First-principles data

GGA-PBEsol run on rock-salt strontium sulfide, uniaxial strain ε = +2.4% along [111] (remark: without LO-TO splitting) finished: maximum zone-center phonon frequency (no LO-TO splitting) = 183 1/cm [observed: unstrained SrS (NaCl type, Fm-3m): zone-centre TO phonon = 194 cm⁻¹]
optB88-vdW run on NaNbS₂ (P6₃/mmc), -1.5% strain along [0001], no Poisson relaxation finished: computed lowest direct band-gap energy E_dir = 1.493 eV
optB88-vdW run on InBPSb (R3m) finished: computed lowest direct band-gap energy E_dir = 0.540 eV
GGA-PBEsol run on RuPdSi2 (P4/mmm) finished: elastic stiffness coefficient c13 = 192.1 GPa, elastic stiffness coefficient c33 = 241.9 GPa, elastic stiffness coefficient c44 = 61.19 GPa, Hill-averaged Poisson ratio = 0.378, v_L (polycrystal) = 5.932 km s⁻¹, transverse acoustic velocity v_T in polycrystalline form = 2.626 km s⁻¹